DFT-HSE06 predicts that a (11-20) slab of YMnC2 (yttrium manganese carbide) [P6_3/mmc, #194] (8.4 Å slab) (remark: doubtful: the result may have an error that comes from the set-up or the analysis) has a maximum local spin moment of 3.097 Bohr magnetons.
In experiments on HCrO2 (phase not stated), the optical gap is 3.0 eV (n-type inner layer of passive film on Cr, pH 8.5 buffer, photocurrent spectroscopy). DFT-r2SCAN gives HCrO2 [Cc] a calculated largest eigenvalue gap in the neighborhood of the Fermi level of 2.622 eV and a calculated E_LUMO − E_HOMO of 2.622 eV.